Calculated properties

[hybrid DFT (HSE06)] HfPdSi in Pnma, neutral H interstitial, 24-atom cell: calculated energy separation between the highest filled and lowest empty states = 0.000 eV
[DFT-PBEsol] K2CuVS4 in Fddd, (100) surface, 5.3 Å film: IP = 3.88 eV
[DFT-PBEsol] tetragonal CuSrO2, substitutional Ti impurity at the Cu site, 1 in 8: average DOS within approximately ±0.4 eV of the Fermi level = 0.187 states/eV per atom, spin polarization ratio near the Fermi energy = 13.78 %, total spin magnetic moment of the cell = 0.589 Bohr magnetons, largest local spin magnetic moment μ_spin = 0.231 Bohr magnetons
[SOGGA] CoNbTa in No. 69: average DOS within approximately ±0.2 eV of the Fermi level = 0.879 states/eV per atom